DFT results

| compound | system | theory | remark | change in potential energy ΔU at t = 24.9 fs [eV] | change in potential energy ΔU at t = 31.4 fs [eV] | change in potential energy ΔU at t = 37.6 fs [eV] | change in potential energy ΔU at t = 43.7 fs [eV] | change in potential energy ΔU at t = 55.8 fs [eV] | change in potential energy ΔU at t = 61.8 fs [eV] |
|---|---|---|---|---|---|---|---|---|---|
| bare monoclinic HfO2(-111) | one impact of a neutral 50 eV Ar atom, incident at 30° from the normal, on a line that passes 0.55 Å from Hf 1.2 Å below the top and 1.68 Å from O 0.6 Å below the top, slab at 0 K, depths below the host's highest atom, negative above it | r2SCAN molecular dynamics | one trajectory, not a mean | 29.35 | 6.02 | 7.28 | 9.45 | 11.41 | 11.79 |